Calculated properties

w-AlN, neutral N monovacancy, supercell of 36 atoms, under nitrogen-rich conditions; PET-OMat-S (machine-learned potential); energy of formation: 4.57 eV
Ga3PAs2 (P3m1), neutral P-on-Ga antisite (site 2 of 6), 36-atom cell, chemical potentials of the pure elements; PBEsol; energy of formation: 2.57 eV